Computed values

r²SCAN run on CoTaHf (Fmmm, No. 69) finished: reflectance (450 nm) = 52 %, reflectance (550 nm) = 57 %, reflectance (633 nm) = 61 %, reflectance (650 nm) = 62 %
r²SCAN run on ErTc2 (P63/mmc) finished: reflectance (450 nm) = 62 %, reflectance (550 nm) = 63 %, reflectance (633 nm) = 65 %, reflectance (650 nm) = 66 %
r²SCAN run on LaRuSn (Pnma) finished: reflectance (450 nm) = 48 %, reflectance (550 nm) = 43 %, reflectance (633 nm) = 45 %, reflectance (650 nm) = 47 %
r²SCAN run on ZrHfGe2Sb2 (P4mm, No. 99) finished: reflectance (450 nm) = 52 %, reflectance (550 nm) = 50 %, reflectance (633 nm) = 50 %, reflectance (650 nm) = 49 %
r²SCAN run on Al3CuNi2 (P4/mmm, No. 123) finished: reflectance (450 nm) = 50 %, reflectance (550 nm) = 58 %, reflectance (633 nm) = 48 %, reflectance (650 nm) = 46 %
r²SCAN run on γ-In4Au9 finished: reflectance (450 nm) = 70 %, reflectance (550 nm) = 75 %, reflectance (633 nm) = 78 %, reflectance (650 nm) = 78 %
r²SCAN run on In5RhTb (P4/mmm, No. 123) finished: reflectance (450 nm) = 60 %, reflectance (550 nm) = 58 %, reflectance (633 nm) = 58 %, reflectance (650 nm) = 59 %
r2SCAN+rVV10 run on Y3SrSe4 (Cmmm, No. 65) finished: reflectance (450 nm) = 5 %, reflectance (550 nm) = 34 %, reflectance (633 nm) = 61 %, reflectance (650 nm) = 65 %
r²SCAN run on In6YLa (P-6m2, No. 187) finished: reflectance (450 nm) = 62 %, reflectance (550 nm) = 69 %, reflectance (633 nm) = 73 %, reflectance (650 nm) = 73 %
r²SCAN run on ZnIr2Si (Cmcm, No. 63) finished: reflectance (450 nm) = 47 %, reflectance (550 nm) = 49 %, reflectance (633 nm) = 49 %, reflectance (650 nm) = 49 %
r²SCAN run on Al4Ni3Fe (P4/mmm, No. 123) finished: reflectance (450 nm) = 42 %, reflectance (550 nm) = 44 %, reflectance (633 nm) = 51 %, reflectance (650 nm) = 52 %
r²SCAN run on IrSrGe (P6_3/mmc, No. 194) finished: reflectance (450 nm) = 53 %, reflectance (550 nm) = 54 %, reflectance (633 nm) = 51 %, reflectance (650 nm) = 50 %
r²SCAN run on Au3Ca2Si (Pmm2, No. 25) finished: reflectance (450 nm) = 48 %, reflectance (550 nm) = 47 %, reflectance (633 nm) = 52 %, reflectance (650 nm) = 53 %
r²SCAN run on Cd2Tm (P6/mmm, No. 191) finished: reflectance (450 nm) = 43 %, reflectance (550 nm) = 50 %, reflectance (633 nm) = 60 %, reflectance (650 nm) = 61 %
r2SCAN+rVV10 run on Ta2Se (P4/nmm, No. 129) finished: reflectance (450 nm) = 42 %, reflectance (550 nm) = 44 %, reflectance (633 nm) = 54 %, reflectance (650 nm) = 55 %
r²SCAN run on Co2FeMn (P4/mmm, No. 123) finished: reflectance (450 nm) = 54 %, reflectance (550 nm) = 53 %, reflectance (633 nm) = 54 %, reflectance (650 nm) = 55 %
r²SCAN run on Au7V (Fm-3m, No. 225) finished: reflectance (450 nm) = 55 %, reflectance (550 nm) = 66 %, reflectance (633 nm) = 78 %, reflectance (650 nm) = 79 %
r²SCAN run on In2La5Ge (Pbam, No. 55) finished: reflectance (450 nm) = 51 %, reflectance (550 nm) = 55 %, reflectance (633 nm) = 56 %, reflectance (650 nm) = 56 %
r²SCAN run on MnRh4Ga5 (P4/mmm) finished: reflectance (450 nm) = 47 %, reflectance (550 nm) = 46 %, reflectance (633 nm) = 48 %, reflectance (650 nm) = 49 %
r²SCAN run on Cu2NbTiSi4 (P4mm, No. 99) finished: reflectance (450 nm) = 51 %, reflectance (550 nm) = 50 %, reflectance (633 nm) = 57 %, reflectance (650 nm) = 58 %
r²SCAN run on La2NS (R-3m, No. 166) finished: reflectance (450 nm) = 20 %, reflectance (550 nm) = 8 %, reflectance (633 nm) = 6 %, reflectance (650 nm) = 10 %
r²SCAN run on Sn3AgSr2 (Fmmm, No. 69) finished: reflectance (450 nm) = 46 %, reflectance (550 nm) = 49 %, reflectance (633 nm) = 49 %, reflectance (650 nm) = 49 %
r²SCAN run on Y3CSb (Cmmm, No. 65) finished: reflectance (450 nm) = 36 %, reflectance (550 nm) = 36 %, reflectance (633 nm) = 37 %, reflectance (650 nm) = 37 %
r²SCAN run on Sn7MgBa2 (P-4m2, No. 115) finished: reflectance (450 nm) = 60 %, reflectance (550 nm) = 62 %, reflectance (633 nm) = 61 %, reflectance (650 nm) = 61 %